Computed values

DFT-r2SCAN predicts that SrPd4Si4 (strontium palladium silicide) [P4_2/nmc] has an average volume per atom of 17 A^3/atom.